DFT results

crystal & case & theory & remark & potential energy change ΔE_pot from the resting slab and far-off projectile [eV] \\
\hline
bare Si(111), with adatoms and rest atoms (2×2) & one impact of a neutral 25 eV Ar atom, incident at 0° to the surface normal, trajectory 1.28 Å and 1.35 Å from two Si atoms at depths of 1.3 Å and 1.8 Å below the top respectively, 0 K slab, snapshot at peak projectile force & DFT-r2SCAN & not checked against measurements; one trajectory, not a mean & 9.81 \\